formula	space group	theory	remark	enthalpy of mixing ΔH_mix from the I41/amd end members MgSc2Se4 and ZnSc2Se4 [meV/atom]
MgZnSc4Se8	F-43m	DFT (LDA)	doubtful: it includes the strain energy of another functional's geometry	4.192